First-principles data

When TiMoSe2Te2 in P3m1 (+2.4% biaxial strain in the (0001) plane) is calculated with rev-vdW-DF2, the strain energy Es is 9.965 meV per atom and the mean biaxial stress (tension positive) is 3.026 GPa.

We ran LDA on tetragonal IrMgSc2 in P4/mmm (biaxially strained by +1% in the (110) plane) and found that its near-Fermi-level density of states (DOS, window half-width ≈ 0.2 eV) is 0.623 states/eV per atom, its average Fermi velocity is 3.950 10⁵ m/s, its strain energy Es is 1.220 meV per atom and its mean biaxial stress (tension positive) is 1.104 GPa.

When monoclinic NbReSe4 in Pm is calculated with LDA (remark: doubtful: it includes the strain energy of another functional's geometry), the formation energy is -0.72 eV per atom.

We ran HSE06+D3(BJ) on CH8N4O4S in P-1 and found that its calculated minimum direct band gap is 7.081 eV.